Calculations on neutral V_Ac in AcOCl [P4/nmm] (24-atom cell) with r2SCAN meta-GGA yield a total spin moment ms of the cell of 3 μB and a maximum atom-resolved spin moment of 0.546 μB.

Calculations on the AgMgBa(100) surface [P4/nmm] (7.0 Å film) with r2SCAN meta-GGA yield a work function φ of 2.72 eV.

Calculations on Ni8Co3Fe [P-31m] with HSE06 hybrid DFT yield a density of states N(E) averaged over approximately EF ± 0.4 eV of 0.372 states/eV per atom, a spin polarisation in the vicinity of the Fermi level of -44.45 % and a maximum atom-resolved spin moment of 3.372 μB.

With r2SCAN meta-GGA, we obtain for a neutral Ni-on-Mn antisite in Mn2FePt2Ni7 [Cmmm] (24-atom cell) a density of states N(E) averaged over approximately EF ± 0.4 eV of 0.658 states/eV per atom, a spin polarisation in the vicinity of the Fermi level of -48.05 %, a total spin moment ms of the cell of 29.92 μB and a maximum atom-resolved spin moment of 3.800 μB.

With r2SCAN+rVV10, we obtain for AlZn2CaSi [I-4m2] a formation energy of -0.30 eV atom⁻¹.

With HSE06 hybrid DFT, we obtain for Nb_Ge in stannite ZnCu2GeTe4 (1 in 5) an energy of substitution of 0.25 eV.

Calculations on P_O (next to 2 Ge) in melilite-type CuBa2Ge2O7 (1 in 28) with r2SCAN meta-GGA yield an energy of substitution of 5.70 eV.

With r2SCAN+rVV10, we obtain for neutral Cr_i in TiCrAgS4 [P2/m] (28-atom cell) (remark: doubtful: the moment doesn't fit the electron count, so bands are partly filled on this k-mesh) a total spin moment ms of the cell of 16.27 μB and a maximum atom-resolved spin moment of 3.764 μB.